DFT results

[PBE] KCsI2 in P4/mmm: energy of mixing from KI and CsI in the Fm-3m structure = 27.18 meV/atom